- Ti_Hf in a stack of (010)-oriented m-HfO2 between (001)-oriented TiN electrodes with an O excess of 7.5 nm⁻², in the m-HfO2 dielectric, 10.7 Å from the terminating plane of the electrode at interface 2, first shell of 7 O, density per area 9.4×10¹³ cm⁻²: LAK (remark: one site in one model) defect charge state q at the Fermi level of the electrode 0.00 e, number of electrons the electrode gains from the defect, from Bader analysis -0.01, Bader charge of the Ti atom 2.40 e